crystal & system & method & remark & average energy of the Te p-derived conduction-band level, referenced to the valence band maximum [eV] & bottom of the Te p level in the conduction band (above the valence band edge) [eV] & upper bound of the Te p resonance in the conduction band above the VBM [eV] & filling of the conduction-band Te p level [%] & share on Te of the Te p level in the conduction band [%] \\
\hline
SnO2 (P42/mnm) with Te on 4.17% of the Sn sites (1.1×10²¹ cm⁻³) & periodic array of neutral dopants, at the undoped r2SCAN lattice, no spin-orbit coupling & r²SCAN & not checked against measurements & 5.13 & 4.99 & 5.50 & 0.0 & 38 \\